Crystal  Functional  Remark  Result
Ti3Be/ZrO2 interface  DFT (r2SCAN)  a learned potential made the glass; this method failed a lab check: effective work function on HfO₂  effective work function (EWF) 3.767 eV
crystalline ScZr/ZrO2 interface, with 2 interfacial O atoms per nm²  DFT (r2SCAN)  a learned potential made the glass; this method failed its lab check  effective work function (EWF) 3.299 eV
Y/ZrO2 interface  DFT (r2SCAN)  a learned potential made the glass; this method failed a lab check: effective work function on HfO₂  effective work function (EWF) 3.571 eV
Y/HfSiO4 interface  DFT (r2SCAN)  a learned potential made the glass; this method failed a lab check: effective work function on HfO₂  effective work function (EWF) 3.676 eV
Cu3Ta on amorphous Al2O3  DFT (r2SCAN)  a learned potential made the glass; this method failed a lab check: effective work function on HfO₂  effective work function (EWF) 4.019 eV
Pt3Au on amorphous ZrO2  DFT (r2SCAN)  a learned potential made the glass; this method failed a lab check: effective work function on HfO₂  effective work function (EWF) 5.015 eV
crystalline Ti3ScN4/ZrO2 interface, with 7 interfacial O atoms per nm²  DFT (r2SCAN)  a learned potential made the glass; this method failed its lab check  effective work function (EWF) 3.775 eV
largely disordered Pt3Zr/HfSiO4 interface, with 7 interfacial O atoms per nm²  DFT (r2SCAN)  a learned potential made the glass; this method failed its lab check  effective work function (EWF) 5.352 eV
largely disordered Pb3Ni/HfSiO4 interface, with 7 interfacial O atoms per nm²  DFT (r2SCAN)  a learned potential made the glass; this method failed its lab check  effective work function (EWF) 4.422 eV
Mn3La/ZrO2 interface  DFT (r2SCAN)  a learned potential made the glass; this method failed a lab check: effective work function on HfO₂  effective work function (EWF) 3.553 eV
crystalline WZrN2/ZrO2 interface, with 2 interfacial O atoms per nm²  DFT (r2SCAN)  a learned potential made the glass; this method failed its lab check  effective work function (EWF) 3.814 eV
largely disordered CuHf on amorphous Al2O3 with 7 O/nm² between them  DFT (r2SCAN)  a learned potential made the glass; this method failed its lab check  effective work function (EWF) 3.605 eV
largely disordered NbNi/ZrO2 interface, with 4.5 interfacial O atoms per nm²  DFT (r2SCAN)  a learned potential made the glass; this method failed its lab check  effective work function (EWF) 4.102 eV
crystalline ReTi/ZrO2 interface  DFT (r2SCAN)  a learned potential made the glass; this method failed its lab check  effective work function (EWF) 3.899 eV
crystalline TiW/HfO2 interface, with 4.5 interfacial O atoms per nm²  DFT (r2SCAN)  a learned potential made the glass; this method failed its lab check  effective work function (EWF) 3.684 eV
crystalline Mo3Ta/ZrO2 interface, with 2 interfacial O atoms per nm²  DFT (r2SCAN)  a learned potential made the glass; this method failed its lab check  effective work function (EWF) 3.889 eV
largely disordered Ni3Cd/Al2O3 interface, with 2 interfacial O atoms per nm²  DFT (r2SCAN)  a learned potential made the glass; this method failed its lab check  effective work function (EWF) 4.449 eV
BeSr/ZrO2 interface  DFT (r2SCAN)  a learned potential made the glass; this method failed a lab check: effective work function on HfO₂  effective work function (EWF) 3.520 eV
crystalline Zr3Mg/HfSiO4 interface, with 7 interfacial O atoms per nm²  DFT (r2SCAN)  a learned potential made the glass; this method failed its lab check  effective work function (EWF) 3.817 eV
crystalline HfSc/HfSiO4 interface, with 7 interfacial O atoms per nm²  DFT (r2SCAN)  a learned potential made the glass; this method failed its lab check  effective work function (EWF) 3.694 eV
AlCo/ZrO2 interface  DFT (r2SCAN)  a learned potential made the glass; this method failed a lab check: effective work function on HfO₂  effective work function (EWF) 3.977 eV
largely disordered CrHf/ZrO2 interface  DFT (r2SCAN)  a learned potential made the glass; this method failed its lab check  effective work function (EWF) 3.530 eV
Re3Ir/Al2O3 interface  DFT (r2SCAN)  a learned potential made the glass; this method failed a lab check: effective work function on HfO₂  effective work function (EWF) 4.421 eV
largely disordered Cd/Al2O3 interface, with 4.5 interfacial O atoms per nm²  DFT (r2SCAN)  a learned potential made the glass; this method failed its lab check  effective work function (EWF) 5.090 eV
Zr3Ti/ZrO2 interface  DFT (r2SCAN)  a learned potential made the glass; this method failed a lab check: effective work function on HfO₂  effective work function (EWF) 3.722 eV
InRu/HfSiO4 interface  DFT (r2SCAN)  a learned potential made the glass; this method failed a lab check: effective work function on HfO₂  effective work function (EWF) 4.172 eV
crystalline TiZrC2/ZrO2 interface, with 2 interfacial O atoms per nm²  DFT (r2SCAN)  a learned potential made the glass; this method failed its lab check  effective work function (EWF) 3.466 eV
Ti3Pb/SiO2 interface  DFT (r2SCAN)  a learned potential made the glass  effective work function (EWF) 4.058 eV; metal work function after separation from the dielectric 4.081 eV; ideal work of separation with unrelaxed surfaces 0.675 J/m^2
largely disordered CrZr/Al2O3 interface, with 7 interfacial O atoms per nm²  DFT (r2SCAN)  a learned potential made the glass; this method failed its lab check  effective work function (EWF) 3.609 eV
W3Tc on amorphous Al2O3  DFT (r2SCAN)  a learned potential made the glass; this method failed a lab check: effective work function on HfO₂  effective work function (EWF) 4.046 eV
crystalline W3HfN4 on amorphous HfO2 with 2 O/nm² between them  DFT (r2SCAN)  a learned potential made the glass; this method failed its lab check  effective work function (EWF) 4.027 eV
largely disordered PdSc on amorphous Al2O3 with 4.5 O/nm² between them  DFT (r2SCAN)  a learned potential made the glass; this method failed its lab check  effective work function (EWF) 3.381 eV